Simulation summary

r²SCAN+rVV10 run on β-quartz silicon(IV) oxide, -1.6% (0001) biaxial strain finished: electron effective mass = 0.52 m_0; vs experiment: SiO2 (amorphous): electron mass = 0.5 m_e (film, tunnelling effective mass, thermally grown thin oxide, Fowler-Nordheim tunnelling)
mBJ run on GeZr2O6 in C2, +1.5% [001] uniaxial strain finished: electron effective mass = 2.01 m_0
TPSS run on Lu2YAlO6 in I4/m, on the lattice of Lu2ScAlO6 finished: electron effective mass = 0.35 m_0
GGA-PBE run on ordered Ba0.5Ca0.5ReH9 in P-3m1, +2.4% [0001] uniaxial strain finished: electron effective mass = 1.56 m_0
GGA-PBEsol run on tungsten(IV) telluride, isolated sheet finished: electron effective mass = 0.31 m_0
LDA run on InAlBN3 in P3m1 finished: electron effective mass = 0.30 m_0
LDA run on gallium(III) phosphate in C222_1, +1.6% [010] uniaxial strain finished: electron effective mass = 0.55 m_0
PBE+rVV10L run on Zn6S5Se in P3m1 finished: electron effective mass = 0.15 m_0